Calculated properties

The nitrogen–magnesium complex (N_{O}–Mg_{Hf}) in baddeleyite-type hafnium oxide (charge +2, spin 1/2, on the O site with 3 Hf at a mean 2.08 Å, about C1 symmetry, nucleus: Hf with 7 O at 2.07 to 2.26 Å, 3.31 Å from the atom with the most spin) was studied in r²SCAN on HSE06 geometries (remark: the isotropic part lacks core polarization), where its isotropic ¹⁷⁷Hf hyperfine coupling a equals 22.4 MHz and its axial ¹⁷⁷Hf hyperfine coupling b (A∥ = a + 2b) equals 2.47 MHz.